DFT results

PET-OMat-S (machine-learned potential) predicts that V2S5 in Pbam (at 1.5 GPa) has an average volume per atom of 23 Å³ per atom.
LDA gives trigonal Te in P3121 (+0.75% uniaxial strain along [11-20]) an E(ε) − E(0) of 0.187 meV per atom and a tension-positive uniaxial stress of 0.242 GPa.
When unstrained SrTiO3 (cubic perovskite, Pm-3m) is measured, the band gap is 3.25 eV. GW (G₀W₀@PBE) gives cubic perovskite SrTiO3 (+1.5% (001) biaxial strain) a calculated E_g of 3.2 eV.
MACE-MPA-0 (machine-learned potential) predicts that GaAl5As6 in Pmm2 has an average volume per atom of 23 Å³ per atom.
PET-OMat-S (machine-learned potential) gives monoclinic TiSiN2O in P21, No. 4 (+1.5% (001) biaxial strain) an average volume per atom of 14 Å³ per atom.
PBE gives TaNbC2 in Cm an average volume per atom of 12 Å³ per atom.
SevenNet-l3i5 (machine-learned potential) predicts that monoclinic PtPdNi2Ge4 in Pm, No. 6 has an average volume per atom of 15 Å³ per atom.
LAK predicts that WMo3 in P4/mmm has an average volume per atom of 16 Å³ per atom.
CHGNet 0.3.0 (machine-learned potential) predicts that Ga4As3P in P-43m has an average volume per atom of 23 Å³ per atom.
LDA predicts that A15 Zr3Hg has a near-Fermi-level density of states (DOS, window half-width ≈ 0.2 eV) of 0.706 states/eV per atom.
r2SCAN predicts that orthorhombic CoAuSn8 in C222, No. 21 has an average volume per atom of 24 Å³ per atom.
PBEsol predicts that tetragonal Fe7Co4Ni3 in P4/mmm, No. 123 (at 4 gigapascals) has a near-Fermi-level density of states (DOS, window half-width ≈ 0.4 eV) of 1.055 states/eV per atom, a spin polarization near the Fermi level of -67.16 % and a maximum local spin moment of 2.694 μ_B.
PBEsol gives NiCo2Ge2 in P3m1 a near-Fermi-level density of states (DOS, window half-width ≈ 0.2 eV) of 0.830 states/eV per atom.
In experiments on SnS (Pnma), the longitudinal speed of sound is 3715 m/s, or 3.715 km/s (ultrasonic pulse echo) and the transverse speed of sound is 1701 m/s (ultrasonic pulse echo). In experiments on SnS (orthorhombic, Pnma), the Debye temperature is 270 K (80 K). optB88-vdW predicts that rock-salt SnS in Fm-3m has an isotropic aggregate V_P of 4.385 km/s, a transverse sound velocity v_t of the polycrystalline aggregate of 2.517 km/s and a θ_D from elastic constants of 281.1 K.
PET-MAD-S 1.6 (machine-learned potential) predicts that orthorhombic ordered Zr0.125Ti0.875Si in Pmmm, No. 47 has a lowest q = 0 optical phonon frequency ν_opt (minus sign if imaginary) of -47.76 cm⁻¹.
PET-OMat-S (machine-learned potential) predicts that AlGa2PAs2 in Imm2 has a θ_D from elastic constants of 364.3 K.